DFT results

When MoO5Zn2 (C2) (at 6 GPa) is calculated with r2SCAN, the mean atomic volume is 11.6 Å³/atom.
When Nb2W3Ta4 (P-3m1) (on the lattice of Nb2W3Mo4) is calculated with HSE12s, the electronic density of states near the Fermi level (within about 0.2 eV) is 0.748 states/eV per atom.
When HfMgSc2 (P4/mmm) is calculated with MACE-MPA-0 (machine-learned potential), the formation energy per atom is -0.04 eV/atom.
We ran PBEsol on Ca2CdTeO6 (R3) and found that its formation energy per atom is -2.01 eV/atom.
When ordered Ba3Sr0.5Ca1.5Mg (Imm2) is calculated with PBEsol, the mean Mg–neighbor distance (8 nearest neighbors) is 3.802 Å.
When AlRbS2 (C2/c) is calculated with HSE06, the calculated VBM–CBM gap is 4.38 eV.
We ran r2SCAN on PtAuNi2Si2 (P3m1) and found that its calculated density is 11.21 g/cc, its mean NN distance is 2.320 Å, its a-axis lattice constant is 3.858 Å, its unit-cell edge length c is 6.502 Å and its mean bond length between the Au site and its 10 nearest neighbours is 2.744 Å.
When BiK2PbSb (Ima2) is calculated with HISS, the mean atomic volume is 43.1 Å³/atom.
We ran r2SCAN+rVV10 on HfPt10Ta (C2/m) (remark: doubtful: it includes the strain energy of another functional's geometry) and found that its mixing energy relative to TaPt5 and HfPt5 in the Cmmm structure is -0.103 meV/atom.
When Zn4Si (I4/m) is calculated with r2SCAN, the c-axis resistivity scaling figure of merit (ρ_0λ) is 7.057 10⁻¹⁶ Ω m².
When ordered In0.8Al0.2P (R3m) is calculated with PBEsol (remark: doubtful), the low-frequency dielectric constant is 13.3.
We ran r2SCAN on CsRbTeF4Br2 (I-4m2) and found that its calculated density is 3.617 g/cc, its mean NN distance is 2.409 Å, its a-axis lattice constant is 7.513 Å, its unit-cell edge length c is 9.465 Å, its mean Rb–neighbor distance (4 nearest neighbors) is 2.848 Å and its mean Cs–neighbor distance (4 nearest neighbors) is 2.974 Å.
We ran HSE06 on Mg3ZnSeTe3 (Cm) (+1.5% biaxial strain in the (100) plane, other dimensions held) and found that its lowest zone-centre optic mode frequency (negative when imaginary) is 45.08 cm-1.
We ran vdW-DF2 on GeInTe2 (R-3m) and found that its calculated VBM–CBM gap is 0.00 eV.
When CsF4KO2W (Cm) ((001) in-plane biaxial strain of -1.5%) is calculated with r2SCAN+D3(BJ)-ATM, the calculated direct gap E_g,dir is 3.261 eV.
When AuW5 (Cmmm) is calculated with EAM (force field), the mean atomic volume is 16.5 Å³/atom.
When O4Zn2Zr (Pbam) is calculated with PBEsol, the m_e* is 0.34 m0.
When Cu2LuO2S2Sc (P4mm) is calculated with PBEsol (remark: without LO-TO splitting), the highest optical phonon frequency at Γ is 574 cm-1.
We ran PBEsol on AlBaGaSe4 (P4/nbm) and found that its mean atomic volume is 28.2 Å³/atom.
When ordered Sn0.125Ge0.625Si0.25 (Cmm2) is calculated with GFN1-xTB (tight binding), the electronic density of states near the Fermi level (within about 0.2 eV) is 0.043 states/eV per atom.
When Br4HgPbTl2 (C2/m) is calculated with HSE06, the calculated VBM–CBM gap is 2.42 eV.
We ran r2SCAN on NbIrCo (P63/mmc) (+3.6% uniaxial strain along [11-20]) and found that its electronic density of states near the Fermi level (within about 0.2 eV) is 0.758 states/eV per atom, its total energy per atom referenced to zero strain is 18.95 meV/atom and its uniaxial tensile stress (negative in compression) is 12.00 GPa.
We ran r2SCAN on ordered CsPbICl1.5Br0.5 (Amm2) (shear strain of +3.6% between the [100] and [001] directions) (remark: without LO-TO splitting) and found that its highest optical phonon frequency at Γ is 217 cm-1.
We ran PBEsol on AgCu3YZn2 (Fmm2) and found that its electronic density of states near the Fermi level (within about 0.4 eV) is 0.420 states/eV per atom, its arithmetic mean of the Voigt and Reuss shear moduli is 37.80 GPa, its polycrystalline Young's modulus (Hill) is 102.0 GPa, its frequency of the highest optical mode at Γ in the computed cell is 259.8 cm-1, its mixing energy relative to YCu4Zn2 and YAg4Zn2 in the I4/mmm structure is 20.20 meV/atom and its ν (Hill average) is 0.349.
We ran PBEsol+SOC on Fr2H3Rb (I4/mmm) (-3% (100) biaxial strain, out-of-plane dimension fixed) and found that its calculated direct gap E_g,dir is 1.820 eV.
We ran HSEsol+SOC on CCl2LuSc (P2/m) (remark: doubtful: it includes the strain energy of another functional's geometry) and found that its mixing energy relative to Lu2CCl2 and Sc2CCl2 in the R-3m structure is 11.93 meV/atom.
We ran MACE-MPA-0 (machine-learned potential) on ordered Mo0.5W1.5IrCu (C222) and found that its arithmetic mean of the Voigt and Reuss shear moduli is 104.0 GPa, its polycrystalline Young's modulus (Hill) is 280.9 GPa, its frequency of the highest optical mode at Γ in the computed cell is 217.4 cm-1, its mixing energy relative to W2IrCu and Mo2IrCu in the I4/mmm structure is 0.794 meV/atom, its ν (Hill average) is 0.351 and its polycrystalline longitudinal sound velocity is 5.229 km s⁻¹.
When ZnTe (F-43m) (-1.6% uniaxial strain along [111]) is calculated with PBEsol (remark: doubtful), the ε_∞ (isotropic average) is 9.092 and the zero-frequency electronic refractive index (directional average) is 3.015. In experiments on unstrained ZnTe (F-43m), the refractive index is 2.76 (at 1240 nm, 298 K). In experiments on unstrained ZnTe (cubic, F-43m), the electronic permittivity is 7.3 (300 K).
We ran LDA on BCZr2 (P4mm) (remark: doubtful: it includes the strain energy of another functional's geometry) and found that its formation energy per atom is -0.67 eV/atom.
We ran TPSS on FH2Na3 (I4/mmm) (remark: doubtful: it includes the strain energy of another functional's geometry) and found that its formation energy per atom is -1.06 eV/atom.
We ran AM05 on B1-MoN (Fm-3m) and found that its electronic density of states near the Fermi level (within about 0.4 eV) is 0.780 states/eV per atom and its frequency of the highest optical mode at Γ in the computed cell is 411.6 cm-1.
We ran r2SCAN+rVV10 on ordered Mg0.125Zn0.875S0.625Se0.375 (P3m1) and found that its formation energy per atom is -1.01 eV/atom.